Simulation summary

Task: estimate the DFT-PBEsol result for SrIr2O6 (strontium iridium oxide) in No. 162 (applied [11-20]–[1-100] shear of +1.8%).
Answer: density of states within about 0.2 eV of the Fermi level 0.902 states/eV per atom, spin polarisation near the Fermi level 0.76 %, largest spin moment on one atom 0.067 μB, energy relative to the unstrained cell 0.492 meV/atom and shear stress 0.640 GPa

Q: What does DFT-PBEsol give for Cd3TiRh4 in P4/mmm?
A: The density of states within about 0.2 eV of the Fermi level is 0.453 states/eV per atom, the shear modulus (Hill average) is 60.65 GPa, the Young's modulus (Hill average) is 163.3 GPa, the elastic constant C11 is 279.0 GPa, the elastic constant C12 is 101.4 GPa and the elastic constant C13 is 155.5 GPa.